Computed values

compound & symmetry & case & method & remark & result \\
\hline
Al$_{2}$Ga$_{3}$N$_{8}$Sc$_{3}$ & P$\bar{4}$ & neutral antisite Ga on the Sc sublattice (site 1 of 2), 32-atom simulation cell, with respect to the elemental phases & PET-MAD-S 1.6 (machine-learned potential) & - & formation energy 2.32 eV \\
Sr2Pd5P2 & P4/mmm & neutral B interstitial, 36-atom cell, from the pure elements & DFT (r2SCAN) & - & formation energy 0.45 eV \\
ReWS$_4$ & P$\bar{1}$ & free-standing 2D crystal, 2-layer slab & HSE06+D3(BJ) & - & calculated smallest direct gap 0.772 eV \\
MnTeMoO6 & - & sheet & DFT-PBEsol & - & electron affinity 4.88 eV \\
SnGeTe2 & Cmcm & - & optB88-vdW & - & calculated band gap 0.00 eV \\
FePt$_{3}$ & P4/mmm & vanadium at the Pt position (site 2 of 2), 1/24 substitution & PET-OMat-S (machine-learned potential) & - & substitution energy -1.09 eV \\
ScInAl6N8 & C2/m & neutral O interstitial, 32-atom cell & hybrid DFT (HSE06) & - & calculated widest gap near the Fermi level 3.467 eV; calculated gap between filled and empty levels 3.467 eV \\
Li2SiO3 & Cmc21 & (110) surface, 9.3 Å film & DFT (r2SCAN) & - & surface energy 1.08 J/m2 \\
BaMgF4 & Cmcm & (010) surface, 7.2 Å film & hybrid DFT (HSE06) & - & mean distance to the nearest neighbour 2.079 Å; distance between the film's outermost nuclei 5.241 Å; shortest distance between two atoms 1.916 Å \\
AlCu$_{2}$Pt & C2/m & neutral antisite Cu on the Al sublattice, 36-site supercell & DFT (r2SCAN) & - & mean outward shift of the defect site's first shell of neighbours -0.009 Å; largest shift of a host atom 0.069 Å \\
CCaFO$_{3}$Rb & P$\bar{6}$m2 & (11$\bar{2}$0)-oriented surface, 5.1 Å thin film & DFT-PBEsol & - & ionization energy 5.57 eV \\
CoHfSi & P4/nmm & (100)-oriented surface, 5.5 Å thin film & r2SCAN+rVV10 & - & density of states within about 0.2 eV of the Fermi level 0.925 states/eV per atom \\
NaFeO2 & Pc & Cl substituting for O (site 2 of 2), 1 in 16 & DFT (r2SCAN) & - & net spin moment of the cell 1 μB; largest spin moment on one atom 3.683 μB \\
Cu$_{2}$Hf$_{3}$Ir$_{4}$Zr$_{3}$ & C2/m & - & DFT (r2SCAN) & - & formation energy -0.74 eV/atom \\
NiAg7Au4In4 & P-43m & - & DFT (r2SCAN) & - & density of states within about 0.4 eV of the Fermi level 0.316 states/eV per atom \\
Ba2AuP & R-3m & (11-20) surface, 4.6 Å film & DFT-PBEsol & - & electron affinity 2.14 eV \\
BCaIr & C2/m & (100)-oriented surface, 10.5 Å thin film & DFT (LDA) & doubtful: it includes the strain energy of another functional's geometry & surface energy 2.22 J/m2 \\
Hg3Zn2Te5 & I-4m2 & - & Stillinger-Weber (force field) & - & lowest optical phonon at the zone centre (negative if imaginary) 29.54 cm⁻¹ \\
NbNiTi & Ima2 & (010)-oriented surface, 6.1 Å thin film & DFT (r2SCAN) & - & calculated band gap 0.00 eV \\
AlGa$_{4}$In$_{3}$Sb$_{8}$ & Pm & Ge at the Sb position (site 1 of 8), 1/16 substitution & hybrid DFT (HSE06) & doubtful: it includes the strain energy of another functional's geometry & substitution energy 0.99 eV \\
Fr4NaAg3S4 & C2/m & - & DFT-PBEsol & - & bulk modulus 15 GPa \\
Li$_{3}$O$_{4}$Os & C2/m & (010)-oriented surface, 4.3 Å thin film & DFT-PBEsol & not the ground state & density of states within about 0.2 eV of the Fermi level 0.338 states/eV per atom; spin polarisation near the Fermi level 81.81 %; largest spin moment on one atom 1.109 μB \\
PtTe & R$\bar{3}$m & - & r2SCAN+D3(BJ) & - & density of states within about 0.4 eV of the Fermi level 0.442 states/eV per atom \\
STi & P$\bar{6}$m2 & - & DFT-PBEsol & - & density of states within about 0.4 eV of the Fermi level 0.317 states/eV per atom \\